Computed values

When an In atom (bonded to 5 O; 3.64 Å from the defect) at an O vacancy holding two H (charge +2; as one H on metal and a hydroxyl; the missing O was bonded to 3 In and 1 Zn; nearest metals Zn at 1.7 Å, In at 2.0 Å, In at 2.6 Å, In at 3.0 Å and In at 3.6 Å) in amorphous oxide of In and Zn in the atomic ratio 1:3 is calculated with r²SCAN (remark: not checked against measurements; a learned potential made the glass; without the cell's charged background, about 0.2 eV higher per unit of positive charge; with the core hole its sign may differ), the initial-state In 1s binding-energy shift (relative to its element's mean in the defect-free film) is -0.02 eV and the initial-state In 1s binding-energy shift (relative to the same atom without the defect) is 0.11 eV. When the reaction Al(CH3)3(g) → Al(CH3)2* + CH3* (dissociative adsorption; Al(CH3)2 goes to the Sb atom and CH3 to the In atom) at two bonded surface atoms (bare In and bare Sb) on clean (110)-oriented InSb surface (periodic surface cell, 1.80 nm²) is calculated with HSE06-D3(BJ)//r²SCAN+rVV10 (remark: not checked against measurements), the adsorption energy before reaction (negative if bound) is -0.94 eV and the reaction energy (from the separated reactants to the product) is -1.02 eV. When the band of the O-H stretch of OH bonded to Hf and Ta (one mode per cell) at the reacting site after the step Ta-O-H* + HfCl4 → Ta-O-HfCl3* + HCl (earlier: TaCl5 binds at O-H and loses Cl as HCl, then H2O replaces the grafted group's Cl with OH, releasing HCl (four times)) on OH-terminated α-cristobalite SiO$_{2}$(101) with 4.9 single Si-OH groups per nm² (supercell cross-section 1.6 nm²) is calculated with GGA-PBEsol (remark: not checked against measurements; the product may have lower forms; rough, from few k-points), the infrared intensity (per cell, summed over both in-plane directions) is 79 km/mol. We ran PBEsol ΔSCF on r²SCAN+rVV10 geometries on an O atom (bonded to H and O, and to Hf of the surface) of intact adsorbed H2O2 on pristine monoclinic HfO$_{2}$(001) (coverage 0.95 × 10¹⁴ cm⁻²) (remark: not checked against measurements; the surface is metastable, as it has a lower form; at best metastable, as a reacted form is lower; a bond of the surface opens; less sure, as electrons probably drifted into a level that the hole pulls down) and found that its core-level O 1s binding-energy shift (relative to O bonded to H and O in gaseous H2O2) is 0.16 eV. When the gas-phase oxidative addition Ru(cod)(CO)2 + CH3CH2I → Ru(C2H5)(cod)I(CO)2 (cod: 1,5-cyclooctadiene) is calculated with transition-state theory with Eckart tunneling on r²SCAN-D4//ωB97X-D3(BJ) (remark: the same calculation in ωB97M-V missed its lab check on rates; may be far slower at low pressure; backside and radical paths weren't searched), the log10 of the rate constant in cm³ molecule⁻¹ s⁻¹ (100 °C, high-pressure limit) is -24.6, the log10 of the rate constant in cm³ molecule⁻¹ s⁻¹ (200 °C, high-pressure limit) is -22.8, the log10 of the rate constant in cm³ molecule⁻¹ s⁻¹ (300 °C, high-pressure limit) is -21.6 and the log10 of the rate constant in cm³ molecule⁻¹ s⁻¹ (400 °C, high-pressure limit) is -20.8. We ran G0W0@ωB97X-D3(BJ)//ωB97X-D3(BJ) on gaseous Zr(SH) (name: (sulfanyl)zirconium) (remark: not checked against measurements; a ground state's spin is unsure) and found that its binding energy of occupied level 1 (counted from the highest, with levels of like energy grouped) is 6.6 eV, its binding energy of occupied level 2 (counted from the highest, with levels of like energy grouped) is 6.8 eV, its binding energy of occupied level 3 (counted from the highest, with levels of like energy grouped) is 6.8 eV, its binding energy of occupied level 4 (counted from the highest, with levels of like energy grouped) is 9.3 eV, its binding energy of occupied level 5 (counted from the highest, with levels of like energy grouped) is 10.0 eV and its binding energy of occupied level 6 (counted from the highest, with levels of like energy grouped) is 13.2 eV. When diffusion of rhenium along the Σ5 (310)[001] symmetrical tilt grain boundary in body-centered cubic molybdenum is calculated with GGA-PBEsol (remark: the same calculation in r2SCAN missed its lab check), the energy of the substitutional Re above the most stable state of Re there is 0.00 eV and the energy of the Re interstitial or interstitialcy above the most stable state of Re there is 1.83 eV. We ran LAK on r²SCAN geometries on a Ga atom (bonded to 4 O at 1.83 to 1.86 Å) in a-In–Ga–Zn–O with cation ratio In:Ga:Zn = 1:4:1 (defect-free, melt-quenched sample 6) (remark: such values missed their lab check; a learned potential made the glass) and found that its quadrupole coupling C_Q of ⁷¹Ga is 6.1 MHz. We ran optB86b-vdW on r²SCAN geometries on vacancy-mediated migration of iridium in molybdenum disilicide [I4/mmm] (substitutional on the Mo site, paired with V_Mo) (remark: the same calculation in r2SCAN missed its lab check; may not be converged with the cell's size; an upper bound) and found that its activation energy of diffusion at a fixed vacancy concentration is 5.48 eV. When a Si dangling bond (backed by two Si and one Ge) with added F near the interface of HfO2/SiO2 on Si0.5Ge0.5(001) strained to Si (0.6-Å depth in Si$_{0.5}$Ge$_{0.5}$ relative to interface 4, where the lower (001) face of Si$_{0.5}$Ge$_{0.5}$ meets SiO$_{2}$) is calculated with HSE06 (remark: one site in one model; the site was built around H, so may be tight; a lower structure may be missing; not checked against measurements), the binding energy (positive if bound) relative to a free F atom (charge 0 before and after) is 5.34 eV, the binding energy (positive if bound) relative to a free F atom (Fermi level at the VBM of Si0.5Ge0.5) is 5.34 eV, the binding energy (positive if bound) relative to a free F atom (Fermi level at mid-gap of Si0.5Ge0.5) is 5.27 eV and the binding energy (positive if bound) relative to a free F atom (Fermi level at the CBM of Si0.5Ge0.5) is 4.90 eV. We ran r²SCAN on PBEsol geometries on amorphous Ni36Al24N40 (melt-quenched, begun with parallel moments) (remark: some light atoms bonded to each other; its elements have begun to separate, so it may depend on the cell's size; not fully relaxed; this functional tends to overestimate metals' moments; a learned potential made the glass) and found that its density of states at the Fermi level is 0.33 states/(eV atom). We ran r²SCAN+rVV10 with HSE06 band edges on sulfur-site tellurium (Te$_{\mathrm{S}}$) in galena (lead sulfide) [Fm-3m] (chemical potentials referenced to the elemental phases) (remark: not checked against measurements) and found that its formation energy with Fermi level in mid gap is 0.75 eV and its most stable charge with Fermi level in mid gap is 0.00 e. When the reaction WOF4* + Si* → WOF3* + SiF* on Si-terminated tetragonal WSi2(112) precovered with 12.9 O per nm² (cell cross-section 1.24 nm^2) is calculated with RPBE//rev-vdW-DF2 (remark: the surface itself rearranges; the layer rearranges into a higher form than its reference, and a lower one may exist; the barrier may be too high, as the path starts above the reactants' lowest state; may include a further rebuilding of the surface), the reverse activation barrier from the separately adsorbed products is 1.83 eV. When the reaction Si-H + HCl → Si-Cl + H2 of one molecule with one Si-H bond in amorphous Si$_{52}$N$_{56}$H$_{16}$ (a model of Si-rich SiN:H at 13 at.% H concentration) (at one 1.5 Å bond picked for a low transition state and for a low product, with the attacked Si bonded to 1 H, 2 N and 1 Si, and the leaving H to 1 Si) is calculated with rev-vdW-DF2 on r²SCAN+rVV10 geometries (remark: the same calculation in r2SCAN+rVV10 missed its lab check on reaction energies; the glass is a bond-switching model), the reaction energy (from the free gas and the empty glass, with the by-product removed to the gas, negative if favourable) is -1.27 eV. We ran HSE06+D3(BJ)//r²SCAN+rVV10 on a single Y adatom on clean MgO(100) (remark: the same calculation in r2SCAN+rVV10 missed its lab check on metal adatoms) and found that its adsorption energy from the free atom (negative if bound) is -1.952 eV. When silver interstitial close to the amorphous Al$_{2}$O$_{3}$/amorphous InGa$_{3}$Zn$_{2}$O$_{8}$ interface (depth 1.5 Å in amorphous InGa$_{3}$Zn$_{2}$O$_{8}$ measured from interface 2, bonds to 4 O in the +3 charge state and to 3 O and 1 Zn in the +1 state) is calculated with HSE06 (remark: one site in one model), the net spin moment (charge state +1) is 0.00 μB, the length of the Ag atom's shortest bond, to O (charge state +1) is 2.328 Å and the intrinsic atomic orbital (IAO) charge of the Ag atom (charge state +1) is 0.80 e. When gallium-site calcium complexed with gallium-site silicon (Ca$_{\mathrm{Ga}}$–Si$_{\mathrm{Ga}}$) in beta-gallium oxide (charge 0, at a 6-fold site of Ga and a 4-fold site of Ga, C1 symmetry, atom: the defect's Si, with 4 O as neighbours) is calculated with r²SCAN, the single-atom (Einstein) wavenumber (stiffest axis, with all other atoms held) is 693 cm-1, the single-atom (Einstein) wavenumber (middle axis, with all other atoms held) is 642 cm-1 and the single-atom (Einstein) wavenumber (softest axis, with all other atoms held) is 593 cm-1. When the reaction NH3* + Br* → NH2* + HBr* on Al-terminated D023-ZrAl3(110) is calculated with RPBE//rev-vdW-DF2 (remark: not checked against measurements), the reaction energy (each species adsorbed separately) is 1.09 eV. When nitrogen-site sulfur complexed with an aluminum vacancy (S$_{\mathrm{N}}$–V$_{\mathrm{Al}}$) in wurtzite aluminum nitride (charge -1, spin 1/2, about C1 symmetry, nucleus: N with 3 Al at 1.87 to 1.89 Å, with the most spin) is calculated with HSE06, the net p spin on the atom (in its PAW sphere) is 0.520 electrons. We ran HSE06 on r²SCAN+rVV10 geometries on polar orthorhombic (Pca21) ZrO2 with S on 6.25% of the anion sites (stress-free, Zr32O60S4 cell, uniform polarization reversal with oxygen crossing the cation planes, through Pbcm) (remark: not checked against measurements) and found that its switching barrier is 83.5 meV per formula unit. When an isolated slab with 6 metal-atom layers built from bulk non-polar Pbcn ZrO$_{2}$ in the (110) orientation (clean slab with symmetry constraints, indexed to a 5.0 × 5.6 × 5.2 Å bulk cell) is calculated with one-shot HSE06 on r²SCAN+rVV10 orbitals and geometries (remark: not checked against measurements; the Pbcn crystal isn't quite a minimum; keeps its phase only while its symmetry is held; the k-mesh can miss a band edge), the ionisation energy (mean of both faces) is 7.22 eV, the electron affinity (mean of both faces) is 1.65 eV and the theoretical band gap (counting any surface states) is 5.56 eV. We ran LAK on r²SCAN geometries on an O atom (bonded to 1 In and 3 Zn; 4.00 Å from the defect) at an O vacancy holding two H (charge 0; as two H on metals; the missing O was bonded to 1 In and 3 Zn; nearest metals Zn at 1.9 Å, Zn at 2.0 Å, In at 2.1 Å, Zn at 2.7 Å and Zn at 2.9 Å) in amorphous oxide of In and Zn in the atomic ratio 1:2 (remark: such values missed their lab check; a learned potential made the glass) and found that its quadrupole coupling C_Q of ¹⁷O is -4.15 MHz. When scandium-site beryllium (Be$_{\mathrm{Sc}}$) in bixbyite scandium oxide (Wyckoff 24d, CN = 6 (O), d$_{avg}$ = 2.12 Å) is calculated with HSE06, the distance from the Be atom to its nearest neighbour, O (charge +3) is 1.59 Å, the displacement of the Be atom from the lattice site (charge +3) is 0.86 Å, the distance from the Be atom to its nearest neighbour, O (charge +1) is 1.64 Å, the displacement of the Be atom from the lattice site (charge +1) is 0.67 Å, the distance from the Be atom to its nearest neighbour, O (charge -1) is 1.60 Å and the displacement of the Be atom from the lattice site (charge -1) is 0.82 Å. When interstitial H in ZnTe [F-43m] (net spin 1 μB at charge 0 and 0 μB at charge -1) is calculated with DD-r²SCAN (remark: one charge is never the lowest (negative U); one vibration describes it poorly; such barriers missed their lab check, and real ones can be far lower), the classical capture barrier from the configuration-coordinate curves (electron capture at charge 0) is 0.00 eV. When the ligand transfer F* + Al(CH3)3 → CH3* + AlF(CH3)2, which hands CH3 to the added Al atom (originally bonded to 5 F; already with 2 CH3 in place of as many F) on α-AlF$_{3}$ (01-12) surface with one additional AlF$_{3}$ unit on it (1.92 nm^2 surface supercell) is calculated with RPBE//r²SCAN+rVV10 (remark: not checked against measurements), the adsorption energy before reaction (negative if bound) is -0.60 eV and the reaction energy (from the separated reactants to the separated products, in the surface's lowest form found) is 0.78 eV. When a free-standing (100)-cut slab of CaF₂-type CeO$_{2}$ (Fm-3m) containing 4 cation planes (pristine surface) is calculated with r²SCAN+rVV10 (remark: not checked against measurements; the k-mesh can miss a band edge), the ionisation energy (mean of both faces) is 7.12 eV, the electron affinity (mean of both faces) is 5.24 eV and the theoretical band gap (counting any surface states) is 1.89 eV. When gaseous P2 (name: diphosphorus) is calculated with binary-encounter-Bethe (BEB) theory on G0W0 levels//ωB97X-D3(BJ) (remark: not checked against measurements), the total electron-impact ionization cross section at 100 eV is 6.88 Å², the total electron-impact ionization cross section at 200 eV is 4.94 Å², the total electron-impact ionization cross section at 500 eV is 2.69 Å² and the total electron-impact ionization cross section at 1000 eV is 1.58 Å². When the breaking of the Nb-O bond in a cluster model of Nb2O5, NbO(OH)2-ONbO(OH)2, by HF with H3O⁺ participation in the aqueous phase (route starting with metal binding of the new group, in 1 M pre-associated etchant with 3 extra explicit solvent waters) is calculated with ωB97M-V/C-PCM//B3LYP-D4 (remark: this method missed its lab check; the change with temperature is unreliable; the metal has fewer neighbors than in many solids, so may react far more easily than its film; the metal may hold too few waters; ωB97M-V's barriers on metals are below measured ones; forms with a further bridge, which can be much lower, were left out), the log10 of the Eyring rate per bond in s⁻¹ (80 °C, 1 mol/L of preassociated etchant) is 6.8. When gaseous Ir(Me-amd)(cod) (name: (1,5-cyclooctadiene)(N,N'-dimethylacetamidinato)iridium) is calculated with G0W0@ωB97X-D3(BJ)//ωB97X-D3(BJ) (remark: not checked against measurements), the binding energy of occupied level 1 (counted from the highest, with levels of like energy grouped) is 6.8 eV, the binding energy of occupied level 2 (counted from the highest, with levels of like energy grouped) is 7.1 eV, the binding energy of occupied level 3 (counted from the highest, with levels of like energy grouped) is 7.4 eV, the binding energy of occupied level 4 (counted from the highest, with levels of like energy grouped) is 8.0 eV, the binding energy of occupied level 5 (counted from the highest, with levels of like energy grouped) is 8.8 eV and the binding energy of occupied level 6 (counted from the highest, with levels of like energy grouped) is 9.1 eV. We ran r²SCAN on PtAl2 [Fm-3m] (fluorite-type structure, in shear on (111) along [1-10], other stresses relaxed) (remark: past the first instability in r2SCAN) and found that its lowest phonon frequency (over a small supercell's wavevectors without the translations, negative if imaginary, at 10.5% shear strain) is -1.16 THz. We ran HSE06 on interstitial H in non-crystalline In-Si oxide of metal ratio In:Si = 5:1 (remark: a learned potential made the glass; probably too shallow; leaves out levels buried in the valence band) and found that its standard deviation over sites of the filled Kohn-Sham level of H (charge -1) is 0.23 eV. When the reaction Zr* + 4 F* + CO(g) → ZrF4(CO)(g) at the added Zr atom (originally bonded to 6 F) on β-ZrF$_{4}$(100) with one extra ZrF$_{4}$ unit (1.54 nm^2 surface supercell) is calculated with HSE06-D3(BJ)//r²SCAN+rVV10 (remark: not checked against measurements), the overall reaction energy per atom removed is 1.34 eV.